[ωB97X-D3(BJ)] gaseous SnMe3Et, name: ethyltrimethyltin: distance from the tin centre to a ligand carbon atom = 2.141 Å, θ_min(C–Sn–C) = 109 °, widest C–Sn–C angle = 110 °
[HSE06 on r2SCAN+rVV10 geometries] cation–anion codoped Pca2₁ HfO₂ (Nb on 3.12% of cation sites, N on 1.56% of anion sites), 0 GPa, Hf₃₁NbO₆₃N quasirandom supercell, single configuration (remark: not checked against measurements): computed E_g (counting any defect levels) = 4.63 eV
[r2SCAN] H interstitial in amorphous In-Ga-Zn-O (In:Ga:Zn = 5:1:6), simulation cell of 162 atoms, sample ID 7 (remark: a learned potential made the glass; not checked against measurements; the RPA puts such levels lower in energy): (+1/-1) transition level below the conduction band minimum (most stable site for each charge state, hydride only for charge -1) = -1.20 eV
[harmonic transition-state theory on rev-vdW-DF2] *RuF₄ → *RuF₃ + *F over Ru(0001) (remark: this method missed its lab check on barriers): log10(k_f/s⁻¹) at 200 °C = 10.8, log10(k_f/s⁻¹) at 300 °C = 11.1, log10(k_f/s⁻¹) at 400 °C = 11.4, log10(k_rev/s⁻¹) at 300 °C, per site at unit coverages = 6.4
[a collision-limit estimate on r2SCAN-D4//PBE0-D3(BJ)] the gas-phase reaction TiCp(NMe2)3 → Ti(NMe2)3 + Cp (remark: not checked against measurements): log10 of the upper limit to the high-pressure-limit rate constant (s⁻¹) at 200 °C = -15.8, log10 of the upper limit to the high-pressure-limit rate constant (s⁻¹) at 300 °C = -9.5, log10 of the upper limit to the high-pressure-limit rate constant (s⁻¹) at 400 °C = -5.0
[harmonic transition-state theory on optB88-vdW//rev-vdW-DF2] the reaction CH2CH* → CH2C* + H* on Si-terminated MnP-type RhSi(011) (axes b < a < c) (remark: the same calculation in rev-vdW-DF2 missed its lab check on barriers): log10(k_f/s⁻¹) at 200 °C = -0.7, log10(k_f/s⁻¹) at 300 °C = 1.6, log10(k_f/s⁻¹) at 400 °C = 3.2, log10(k_rev/s⁻¹) at 300 °C, per site at unit coverages = 7.7
[r2SCAN+rVV10] Pt6/Pt(111), lowest-energy flat-lying configuration (remark: the program warned about an electronic state): minimum Pt-Pt interatomic distance in the cluster = 2.60 Å, nearest-neighbor distance to a surface Pt atom = 2.61 Å, overall charge state of the cluster from Bader charge analysis = -0.20 e, Σm_Hirshfeld over the cluster atoms (spin only) = 0.0 μ_B, cluster–substrate binding energy excluding the relaxation of the detached cluster (positive = bound) = 13.73 eV
[PBE0-D3(BJ)//ωB97X-D3(BJ)] the gas-phase dissociation ReCl3 → ReCl2 + Cl (remark: not checked against measurements): BDE(0 K) = 3.33 eV
[harmonic transition-state theory on RPBE//rev-vdW-DF2] CH₃CHO* + O* -> CH₃CO* + OH* on W (110): log10 of the forward rate constant in site⁻¹ s⁻¹ at 200 °C and unit coverages = -3.0, log10 of the forward rate constant in site⁻¹ s⁻¹ at 300 °C and unit coverages = -0.2, log10 of the forward rate constant in site⁻¹ s⁻¹ at 400 °C and unit coverages = 1.8, log10(k_rev/s⁻¹) at 300 °C, per site at unit coverages = 5.0
[transition-state theory on r2SCAN+rVV10] non-crystalline Al₂O₃ with 7.2 surface OH groups per square nanometer, reaction [C2H3O2]* + Mo(MeCp)(CO)2(NO) → [C2H3O2]Mo(MeCp)(CO)(NO)* + CO (Mo(MeCp)(CO)2(NO) = dicarbonyl(methylcyclopentadienyl)(nitrosyl)molybdenum) at a full inhibitor layer of acetic acid (bound by AcOH + OH* → C2H3O2* + H2O; 5.4 per nm²), less one molecule per cell,, supercell area 1.11 nm², p_gas = 10 Pa (remark: not checked against measurements; an unconfirmed saddle; one patch of a glass that a learned potential made; the reference layer relaxed to a lower form; the slab has a lower form; with estimated vibrations): activation energy for reaction out of the adsorbed state from the Arrhenius equation at 250 °C = 1.85 eV, log10 of the pre-exponential factor for the reaction from the adsorbed state in s⁻¹ at 250 °C = 12.9, log10 of the first-order rate constant for reaction of the adsorbed species, in s⁻¹, at 250 °C = -4.9, log10 k_r (reverse reaction, k_r in s⁻¹) at 250 °C = 6.9, log10 of the reaction probability per surface collision at 250 °C = -15.3
[r2SCAN] Rh in Fm3̄m, freestanding 1.1 nm (111) film, slab of 5 atomic layers, ordered O adlayer (8 atoms/nm²) on the top surface (remark: not checked against measurements; magnetic here, unlike the bulk, perhaps spuriously): surface binding energy per adsorbed O atom with respect to ½ O₂ (negative if favourable, not ZPE-corrected) = -2.01 eV
[HSE06 on r2SCAN geometries] amorphous 1:4:1 indium-gallium-zinc oxide, O atom (bonded to 1 In and 3 Ga; 3.99 Å from the defect) at an O vacancy holding one H (charge +1; as H on metal; the missing O was bonded to 3 Ga; nearest metals Ga at 1.8 Å, Ga at 2.0 Å, Ga at 2.1 Å, Ga at 2.8 Å and Ga at 3.4 Å) (remark: such values missed their lab check; a learned potential made the glass): C_Q(¹⁷O) = 2.84 MHz
[PBEsol] Gd,Ti-codoped polar orthorhombic (Pca2_1) ZrO₂ with Gd on 6.25% and Ti on 3.12% of the cation sites and compensating vacancies on 1.56% of the O sites, fully relaxed, one Zr₂₉Gd₂TiO₆₃ special quasirandom structure (SQS), single-domain, x_1 along the long axis and x_3 along P, with P referenced to fluorite (remark: not checked against measurements; uncertain, as one strain is very soft): piezoelectric charge constant d33 = -2.0 pm/V, piezoelectric charge constant d31 = -2.4 pm/V, piezoelectric charge constant d32 = -3.0 pm/V, piezoelectric charge constant d15 = -2.6 pm/V, piezoelectric charge constant d24 = 11.4 pm/V
[r2SCAN] diamond cubic Si in Fd3̄m, Au_Si defect, charge state +1 (remark: rough, as its electronic state depends on the k-points): off-centre shift of gold relative to the lattice site = 0.15 Å
[transition-state theory on r2SCAN+rVV10] hydroxylated m-ZrO₂(1̄11) with 4.5 × 10¹⁴ bridging OH/cm², MoO2Cl2 adsorbed on a full inhibitor layer of butanal (bound by butanal + H* → C4H9O*; 3.0 per nm²), 1.33 nm² surface unit cell (remark: not checked against measurements; it binds more strongly between the inhibitors; rates may be too high at low temperature; with estimated vibrations): activation energy of non-dissociative desorption at 400 °C (Arrhenius) = 1.42 eV, base-10 logarithm of the Arrhenius A factor for non-dissociative desorption in s⁻¹ at 400 °C = 18.6, log10[k_des,mol (s⁻¹)] at 250 °C = 4.9, log10[k_des,mol (s⁻¹)] at 400 °C = 7.9, log10[k_des,mol (s⁻¹)] at 550 °C = 9.9
[r2SCAN ΔSCF on r2SCAN+rVV10 geometries] bare AlN(101̄0) surface, O atom (bonded to H and O, and to Al of the surface) of intact adsorbed H2O2, coverage 1.08 × 10¹⁴ cm⁻² (remark: not checked against measurements; at best metastable, as a reacted form is lower; less sure, as electrons probably drifted into a level that the hole pulls down): O 1s BE shift (ref. O bound to H and O in H₂O₂ gas) = -1.05 eV, final-state (screening) part of the O 1s shift (relative to O bonded to H and O in gaseous H2O2) = -2.71 eV